| crystal | case | theory | remark | transition level above valence band of monolayer WS2 (+2/+1) [eV] |
|---|---|---|---|---|
| O vacancy near the interface of amorphous HfO2 on monolayer WS2 | 1.1 Å into the amorphous HfO2 from interface 1, at a site bonded to 2 Hf | r2SCAN+rVV10 | one site in one model; one charge is only metastable; the defect moves or rebonds away from this site; a lower structure may be missing; the same calculation in HSE06 missed its lab check | 3.07 |